DFT results

Within r2SCAN+rVV10, Ca6Bi3P (space group P21/c) is found to have a Bi 6s orbital occupancy per atom of 1.8, a DOS-weighted average of E − E_VBM over occupied Bi 6s states of -9.82 eV, a Bi 6p orbital occupancy per atom of 4.9, a DOS-weighted average of E − E_VBM over occupied Bi 6p states of -1.20 eV, a P 3p orbital occupancy per atom of 5.0 and a DOS-weighted average of E − E_VBM over occupied P 3p states of -1.84 eV.
C7H10FO7PS (space group P-1) was studied in r2SCAN+rVV10, where its O 2p orbital occupancy per atom equals 4.9, its DOS-weighted average of E − E_VBM over occupied O 2p states equals -3.92 eV, its S 3p orbital occupancy per atom equals 1.5, its DOS-weighted average of E − E_VBM over occupied S 3p states equals -6.77 eV, its F 2p orbital occupancy per atom equals 5.3 and its DOS-weighted average of E − E_VBM over occupied F 2p states equals -5.25 eV.
Within r²SCAN, La4Pd12Cu (space group Im-3m) is found to have a La 5d orbital occupancy per atom of 2.1, a mean energy of the filled lanthanum 5d states measured from the Fermi level of -3.07 eV, a La 4f orbital occupancy per atom of 0.2, a mean energy of the filled lanthanum 4f states measured from the Fermi level of -2.57 eV, a Pd 4d orbital occupancy per atom of 9.3 and a mean energy of the filled palladium 4d states measured from the Fermi level of -2.93 eV.
Ta4Mn2Si5 (space group Ibam) was studied in r²SCAN, where its Ta 5d orbital occupancy per atom equals 4.3, its mean energy of the filled tantalum 5d states measured from the Fermi level equals -3.05 eV, its Mn 3d orbital occupancy per atom equals 5.9, its mean energy of the filled manganese 3d states measured from the Fermi level equals -2.57 eV, its Si 3p orbital occupancy per atom equals 2.9 and its mean energy of the filled silicon 3p states measured from the Fermi level equals -4.40 eV.
Ba2Cu2SbP (space group P-6m2) was studied in r2SCAN+rVV10, where its Ba 5p orbital occupancy per atom equals 6.0, its mean energy of the filled barium 5p states measured from the Fermi level equals -13.94 eV, its Cu 3d orbital occupancy per atom equals 9.8, its mean energy of the filled copper 3d states measured from the Fermi level equals -3.20 eV, its Sb 5s orbital occupancy per atom equals 1.7 and its mean energy of the filled antimony 5s states measured from the Fermi level equals -9.56 eV.
LiHSeO3 (lithium hydrogen selenite) (space group P212121) was studied in r²SCAN, where its H 1s orbital occupancy per atom equals 0.4, its DOS-weighted average of E − E_VBM over occupied H 1s states equals -6.55 eV, its Se 4p orbital occupancy per atom equals 2.1, its DOS-weighted average of E − E_VBM over occupied Se 4p states equals -4.49 eV, its O 2p orbital occupancy per atom equals 5.0 and its DOS-weighted average of E − E_VBM over occupied O 2p states equals -2.52 eV.
Within r²SCAN, LaHfFe10 (space group Pmmm) is found to have a Fe 3d orbital occupancy per atom of 6.7 and a mean energy of the filled iron 3d states measured from the Fermi level of -2.41 eV.
MgZrTeO6 (space group P-31c) was studied in r²SCAN, where its Zr 4d orbital occupancy per atom equals 1.7, its DOS-weighted average of E − E_VBM over occupied Zr 4d states equals -3.08 eV, its Te 5s orbital occupancy per atom equals 0.7, its DOS-weighted average of E − E_VBM over occupied Te 5s states equals -9.03 eV, its Te 5p orbital occupancy per atom equals 1.2 and its DOS-weighted average of E − E_VBM over occupied Te 5p states equals -5.21 eV.